Simulation summary

Within DFT-r2SCAN, LaAl3AmO7 in P21, #4 is found to have an energy above hull (E_hull) of 7 meV atom⁻¹, an atomisation energy per atom of 6.43 eV/atom, a crystallographic density Dx of 5.85 g/cc and a ΔEf with SOC of -3.344 eV/atom.